First-principles data

HSE06 hybrid DFT run on PtIrScMg [P4mm] finished: computed band gap = 0.00 eV
WC run on SnSiO4 [Cmmm], under uniaxial strain of +2% in the [001] direction, other dimensions fixed finished: computed band gap = 1.88 eV
HISS run on CoAuO2 [R-3m] finished: computed band gap = 1.81 eV
HSE12 run on WCaO3 [R-3c] finished: computed band gap = 0.00 eV
AM05 run on AlLaLi2Te4 [P2/m] (remark: doubtful: the gap is so narrow that the bands may be crossed or inverted) finished: computed band gap = 0.10 eV
HSE06 hybrid DFT run on BaCdSn [P63/mmc] finished: computed band gap = 0.00 eV
DD-r2SCANH run on Mg2CdSTe2 [C222] finished: computed band gap = 1.89 eV
r2SCANh run on NaAgTe [P63/mmc] finished: computed band gap = 1.24 eV